DFT results

Calculations on a near-interface H-decorated P_C defect in the polar-face SiO₂/4H-SiC stack (at a depth of 3.8 Å in 4H-SiC, measured from interface 1 between its Si face (0001) and SiO₂) with TASK (remark: one site in one model; a metastable level in HSE06; the passivant doesn't stay bonded at the defect; the same calculation in HSE06 missed its lab check) yield a +2/+1 CTL referenced to the 4H-SiC VBM of 1.72 eV and a +1/0 CTL referenced to the 4H-SiC VBM of 0.40 eV.

Calculations on carbon substituted for silicon near the interface of Al₂O₃ with the (0001) face of 4H-SiC (0.6 Å deep in 4H-SiC from interface 2, Al₂O₃ on the (000-1) C face, 4-fold C-coordinated site) with TASK (remark: one site in one model; a metastable level in HSE06; includes a wider rearrangement of the stack; the same calculation in HSE06 missed its lab check) yield a +2/-1 CTL referenced to the 4H-SiC VBM of 1.12 eV, a +1/0 CTL referenced to the 4H-SiC VBM of 1.52 eV and a 0/-1 CTL referenced to the 4H-SiC VBM of 0.54 eV.